Simulation summary

Crystal & Space group & System & Functional & Remark & Result \\
\hline
vanadium disulfide (VS2) & Pa-3, No. 205 & +1% biaxial strain in the (001) plane & revPBE & doubtful & near-Fermi-level density of states (DOS, window half-width ≈ 0.4 eV) 0.931 states/eV per atom; spin polarization P close to the Fermi level 47.74 % \\
Ni-Ag-Al compound NiAgAl3 & P3m1, No. 156 & +2.4% biaxial strain in the (0001) plane & DFT (LDA) & - & near-Fermi-level density of states (DOS, window half-width ≈ 0.4 eV) 0.215 states/eV per atom; E_strained − E_unstrained 14.32 meV/atom; average in-plane stress (tensile positive) 6.173 GPa \\
scandium tantalum niobium nitride (Sc2TaNbN4) & P3m1, No. 156 & at 5 GPa & DFT (LDA) & - & near-Fermi-level density of states (DOS, window half-width ≈ 0.4 eV) 0.122 states/eV per atom \\
PbSi7C4Ge4 & P3m1, No. 156 & - & rev-vdW-DF2 & - & near-Fermi-level density of states (DOS, window half-width ≈ 0.4 eV) 0.256 states/eV per atom \\
vanadium tantalum niobium oxide (V2TaNbO8) & Immm, No. 71 & no spin & LDA+U & doubtful & near-Fermi-level density of states (DOS, window half-width ≈ 0.4 eV) 0.585 states/eV per atom \\
In2Al4N5Sb & P3m1 & -2% biaxial strain in the (0001) plane & r²SCAN+rVV10 & - & near-Fermi-level density of states (DOS, window half-width ≈ 0.4 eV) 0.097 states/eV per atom \\
lutetium nickel phosphide (LuNi4P2) & P42/mnm, No. 136 & -0.75% biaxial strain in the (100) plane & DFT (PBEsol) & - & near-Fermi-level density of states (DOS, window half-width ≈ 0.4 eV) 0.666 states/eV per atom; E_strained − E_unstrained 1.299 meV/atom; average in-plane stress (tensile positive) -2.270 GPa \\
indium gallium antimonide (In5GaSb6) & C2/m, No. 12 & - & rSCAN & doubtful & near-Fermi-level density of states (DOS, window half-width ≈ 0.4 eV) 0.516 states/eV per atom \\
Cu6MgO4 & P63mc & - & PBE+D3(BJ) & doubtful & near-Fermi-level density of states (DOS, window half-width ≈ 0.4 eV) 0.221 states/eV per atom \\
AgHgBrI & P3m1, No. 156 & - & DFT (LDA) & doubtful & near-Fermi-level density of states (DOS, window half-width ≈ 0.4 eV) 0.528 states/eV per atom \\
cobalt magnesium titanium oxide (CoMgTi4O8) & F-43m, No. 216 & - & WC & - & near-Fermi-level density of states (DOS, window half-width ≈ 0.4 eV) 0.752 states/eV per atom; largest single-site spin moment (m_max) 0.001 μ_B \\
V3Na2S6Te & P-62m, No. 189 & - & rSCAN & doubtful: the average over energy may be far from the value at the Fermi level itself, and can even change the other way & near-Fermi-level density of states (DOS, window half-width ≈ 0.4 eV) 0.419 states/eV per atom \\
tin zirconium molybdenum sulfide (SnZr2MoS8) & P3m1, No. 156 & - & PBE+SOC & - & near-Fermi-level density of states (DOS, window half-width ≈ 0.4 eV) 0.253 states/eV per atom \\
cobalt nickel silicide (CoNi4Si10) & R-3m, No. 166 & - & DFT (PBE) & - & near-Fermi-level density of states (DOS, window half-width ≈ 0.4 eV) 0.238 states/eV per atom \\
tungsten molybdenum nitride (WMo3N2) & Pmm2, No. 25 & - & DFT (PBE) & - & near-Fermi-level density of states (DOS, window half-width ≈ 0.4 eV) 0.634 states/eV per atom \\
titanium zirconium nitride (Ti2ZrN3) & P-3m1, No. 164 & - & DFT (LDA) & - & near-Fermi-level density of states (DOS, window half-width ≈ 0.4 eV) 0.374 states/eV per atom \\
K-Co-Zn compound KCo2Zn9 & P6/mmm, No. 191 & - & DFT (r2SCAN) & - & near-Fermi-level density of states (DOS, window half-width ≈ 0.4 eV) 0.513 states/eV per atom \\
Fe2Ba3O5S & P4/mmm, No. 123 & - & r²SCAN+rVV10 & - & near-Fermi-level density of states (DOS, window half-width ≈ 0.4 eV) 0.200 states/eV per atom; spin polarization P close to the Fermi level -54.12 %; largest single-site spin moment (m_max) 3.857 μ_B \\
hafnium cobalt germanide (Hf4Co7Ge6) & Im-3m, No. 229 & -2.4% biaxial strain in the (110) plane & DFT (PBEsol) & doubtful: the average over energy may be far from the value at the Fermi level itself, and can even change the other way & near-Fermi-level density of states (DOS, window half-width ≈ 0.4 eV) 0.435 states/eV per atom \\
Ge6Si5C & P3m1, No. 156 & at 20 GPa & DFT (PBE) & - & near-Fermi-level density of states (DOS, window half-width ≈ 0.4 eV) 0.114 states/eV per atom \\
vanadium tungsten tantalum oxide (VW2TaO8) & Cmm2, No. 35 & - & LAK & - & near-Fermi-level density of states (DOS, window half-width ≈ 0.4 eV) 0.359 states/eV per atom \\
Eu-Y-Ru-Al compound EuYRu4Al6 & P6/mmm, No. 191 & +1.5% shear strain between [1-100] and [0001] & DFT (PBEsol) & - & near-Fermi-level density of states (DOS, window half-width ≈ 0.4 eV) 1.074 states/eV per atom; spin polarization P close to the Fermi level 25.60 %; largest single-site spin moment (m_max) 6.423 μ_B; E_strained − E_unstrained 0.847 meV/atom; shear stress σs 1.066 GPa \\
Si6C5Ge & Cm, No. 8 & - & DFT (PBEsol) & - & near-Fermi-level density of states (DOS, window half-width ≈ 0.4 eV) 0.089 states/eV per atom \\
hafnium tantalum carbide (HfTaC2) & P2/m, No. 10 & +3.6% uniaxial strain along [100] & DFT (LDA) & - & near-Fermi-level density of states (DOS, window half-width ≈ 0.4 eV) 0.270 states/eV per atom \\